First-principles data

compound; space group; method; result
Al3ZnSr3Ge2; P-62m, hexagonal; DFT-r2SCAN; "average QTAIM atomic volume of Sr 18.9 Å³; average QTAIM atomic volume of Zn 24.6 Å³; average QTAIM atomic volume of Al 21.6 Å³; average QTAIM atomic volume of Ge 33.5 Å³"
K2Ag2TiS4; C222; r²SCAN+rVV10; VB1–VB2 splitting 0.37 eV
Co2Zr2Mg; P4/mbm, tetragonal; DFT-r2SCAN; "optical dielectric constant (real part, 633 nm) 2.5; imaginary part of the dielectric function at 633 nm 25"
YbSc2Bi; Cmcm; r²SCAN+rVV10; "Bi-site V_zz 4.09 ×10²¹ V/m²; (V_xx − V_yy)/V_zz at the Bi site 0.07; absolute value of eQV_zz/h at the bismuth nucleus 41.7 MHz; highest zero-field quadrupole resonance frequency of the Bi nuclei 6.95 MHz"
Cu2AsO4; P-1, triclinic; DFT-r2SCAN; formation energy from the elements -1.0 eV/atom
TcPuBa2O6; Fm-3m, cubic; r²SCAN+U; "per-atom electron population of the occupied Tc(4d) states 4.7; occupied Tc 4d band center relative to the valence band maximum -3.50 eV; per-atom electron population of the occupied O(2p) states 4.9; occupied O 2p band center relative to the valence band maximum -3.62 eV"
Cu4TlF7; Immm, orthorhombic; r²SCAN+U; "Tl-site V_zz 5.29 ×10²¹ V/m²; (V_xx − V_yy)/V_zz at the Tl site 0.17"
InIrNi2B; P4/mmm, tetragonal; DFT-r2SCAN; "Ni 3d PDOS at E_F (states/eV/Ni atom) 0.53; Ir 5d PDOS at E_F (states/eV/Ir atom) 0.48; In 5s PDOS at E_F (states/eV/In atom) 0.027; In 5p PDOS at E_F (states/eV/In atom) 0.23; B 2p PDOS at E_F (states/eV/B atom) 0.21"
Na6OCl4; R-3c; DFT-HSE06; calculated E_g 3.4 eV
RbCsGeTe3; C2/m, monoclinic; r²SCAN+rVV10; "average QTAIM atomic volume of Cs 41.8 Å³; average QTAIM atomic volume of Rb 31.0 Å³; average QTAIM atomic volume of Ge 20.6 Å³; average QTAIM atomic volume of Te 54.0 Å³"
RuCoMgGe; F-43m, cubic; DFT-r2SCAN; "R at λ = 450 nm 50 %; R at λ = 550 nm 53 %; R at λ = 633 nm 56 %; R at λ = 650 nm 57 %"
Au5SrBa8; C2/m, monoclinic; DFT-r2SCAN; formation energy from the elements -0.6 eV/atom